Simulation summary

With LDA, we obtain for Mg2Cd3S4Se (R3m) a computed energy band gap of 1.1 eV.